According to DFT-r2SCAN, a Zn atom (bonded to 4 O at 1.94 to 2.07 Å) in amorphous-phase InGaZnO$_4$ (no defects, quench #5) (remark: such values missed their lab check; a learned potential made the glass) has a quadrupole coupling C_Q of ⁶⁷Zn of 18.9 MHz and a field-gradient asymmetry η of 0.75.